Computed values

Task: estimate the PBEsol+DMFT at 600 K with a fixed double counting, paramagnetic result for FeTaB in P$\bar{6}$2m.
Answer: calculated paramagnetic-phase band gap from dynamical mean-field theory 0.0 eV, DMFT mass renormalization 1.6, Sommerfeld coefficient γ per formula unit from DMFT 6.5 mJ/(mol K²), largest equal-time local moment ⟨m_z²⟩^(1/2) from dynamical mean-field theory (DMFT) 1.77 μ_B and largest long-lived local moment of the paramagnet along a single axis from dynamical mean-field theory 0.5 μ_B